First-principles data

HfTiSi4 [P2/c]
functional: PET-OMat-S (machine-learned potential)
frequency of the lowest Γ-point optical mode (negative values denote imaginary frequencies): 119.3 cm^-1

MnCoPtNi [No. 25]
functional: SevenNet-0 (machine-learned potential)
frequency of the lowest Γ-point optical mode (negative values denote imaginary frequencies): 94.29 cm^-1

Al<sub>3</sub>P<sub>2</sub>As [No. 44]
functional: GGA-PBE
frequency of the lowest Γ-point optical mode (negative values denote imaginary frequencies): 110.9 cm^-1

Pd<sub>2</sub>LiBi [No. 123]
functional: PET-OMat-S (machine-learned potential)
frequency of the lowest Γ-point optical mode (negative values denote imaginary frequencies): 82.35 cm^-1